Simulation summary

* (110) SrTiO$_3$/LaAlO$_3$ perovskite SL, 2 and 2 cation planes in turn, stress-free: HSE06 on r²SCAN+rVV10 geometries (remark: not checked against measurements) energy with respect to 0.5 SrTiO$_3$ + 0.5 LaAlO$_3$ in their perovskite phases 37.6 meV per formula unit